Simulation summary

hafnium(IV) oxide (HfO2), thin (110)-oriented layer, about 11 Å thick, with S for the outermost O by hybrid DFT (HSE06) => E_vac − E_CBM 3.53 eV
B3 beryllium selenide by DD-RSH-CAM => computed max. energy gap near EF 3.924 eV, computed E_gap (HOMO-LUMO) 3.924 eV; vs measured: band gap 4.0 eV
ordered Cd0.875Zn0.125S0.625Se0.375 (P3m1), As at the Se position (site 1 of 3), 1 in 9 by DFT (r2SCAN) => cell parameter a 4.162 Å, c-axis lattice parameter 27.57 Å, average nearest-neighbor distance at the 4-coordinate dopant site 2.574 Å, relative change in volume per atom -0.186 %
TbMg3 (Fm-3m), (1 1 0) face, 5.1 Å film by PBEsol+SOC => E_surf 0.87 J/m²